- gaseous AlH2Cl, name: chlorodihydridoaluminium: r2SCAN-D4//ωB97X-D3(BJ) (remark: not checked against measurements) electron affinity (vertical) 0.30 eV, adiabatic electron affinity (EA_a) 0.77 eV, anion vertical detachment energy 1.62 eV
- double Sc-for-Ga substitution, as a pair, at the (21$\bar{3}$0)-plane 180° domain wall in wurtzite GaN, kinked IDB*, kink spacing 2½ cells, migrating by kink motion, charge state 0, defect at fractional coordinates (0.333, 0.667, 0) and (-0.333, 0.333, -0.5) of the nonpolar parent cell, one defect per 87 Å² of wall: r2SCAN+rVV10 shortest bond length of Sc at its most favourable position at the domain wall 2.02 Å, Bader charge of Sc at its most stable site at the domain wall 1.89 e, shortest bond distance around Sc in the more stable domain 2.05 Å, Bader atomic charge of Sc in the domain where it is most stable 1.89 e
- wurtzite ZnO with Be on 8.33% of the cation sites, (0001) film at +1% biaxial strain, one quasi-random Zn44Be4O48 cell, single domain: DFT-r2SCAN (remark: not checked against measurements) stiffness coefficient C11 215 GPa, stiffness coefficient C12 122 GPa, stiffness coefficient C13 109 GPa, stiffness coefficient C33 213 GPa, stiffness coefficient C44 45 GPa
- amorphous multicomponent oxide with In, Ga and Zn cations in a mole ratio of 3:1:2, O atom (bonded to 2 In and 2 Zn; 3.89 Å from the defect) at interstitial H (charge -1; as H on metal; nearest metals Ga at 1.8 Å, In at 1.8 Å, Zn at 2.9 Å, In at 3.0 Å and In at 3.3 Å): LAK on r2SCAN geometries (remark: such values missed their lab check; a learned potential made the glass; usually not the lowest form at this charge) ¹⁷O QCC (C_Q) 2.03 MHz